BeZn2 in P4/mmm, tetragonal
functional: r2SCAN
magnetic moment: 0.0 μB per atom

ReIr4 in I4/m, tetragonal
functional: r2SCAN
magnetic moment: 0.0 μB per atom

BaZr4Ru2Bi2 in P4/mmm, tetragonal
functional: r2SCAN
magnetic moment: 0.0 μB per atom

NaPrTe2 in I4/mcm, tetragonal
functional: r2SCAN+rVV10
remark: 4f moments left out
magnetic moment: 0.0 μB per atom

ZnBe4S5 in P21, monoclinic
functional: r2SCAN
magnetic moment: 0.0 μB per atom

Mn2Co8Ir10B in P-6m2, hexagonal
functional: r2SCAN
magnetic moment: 0.0 μB per atom

SrSn3O4 in P-62c
functional: r2SCAN
magnetic moment: 0.0 μB per atom

Tl2TeO3 in P-3, trigonal
functional: r2SCAN
magnetic moment: 0.0 μB per atom

CsTa5W4Si18N36 in P-6, hexagonal
functional: PBEsol
magnetic moment: 0.0 μB per atom

Ba3In2O5Cl2 in I4/mmm, tetragonal
functional: r2SCAN+rVV10
magnetic moment: 0.0 μB per atom

GaAlS3 in Pnma, orthorhombic
functional: r2SCAN+rVV10
magnetic moment: 0.0 μB per atom

Mg3RuO4 in I-43m
functional: r2SCAN
magnetic moment: 0.0 μB per atom

Mg2Sc2Sn2O9 in P-3c1, trigonal
functional: HSE06
magnetic moment: 0.0 μB per atom

KNa2LaPd6B2 in R-3m, rhombohedral
functional: r2SCAN
magnetic moment: 0.0 μB per atom

RbVN2 in Pbca, orthorhombic
functional: r2SCAN+rVV10
magnetic moment: 0.0 μB per atom

Ba8Sr7Hg(O2)16 in P1
functional: r2SCAN
magnetic moment: 0.0 μB per atom

HfV2O7 in P21/c, monoclinic
functional: r2SCAN
magnetic moment: 0.0 μB per atom

ZrFeCo in Imma, orthorhombic
functional: r2SCAN
magnetic moment: 0.9 μB per atom

GaAlO2 in R-3m, rhombohedral
functional: r2SCAN
magnetic moment: 0.0 μB per atom

V8Ru4Pd3 in I4/mmm
functional: r2SCAN
remark: the magnetic order is undecided
magnetic moment: 0.0 μB per atom

CsScC6Te2 in P21/m, monoclinic
functional: r2SCAN+rVV10
magnetic moment: 0.0 μB per atom

La4O4N in R-3m, rhombohedral
functional: r2SCAN+rVV10
magnetic moment: 0.0 μB per atom

Sn6As4OS in Cm, monoclinic
functional: r2SCAN
magnetic moment: 0.0 μB per atom

B3AsP2 in Cmc21
functional: r2SCAN+rVV10
magnetic moment: 0.0 μB per atom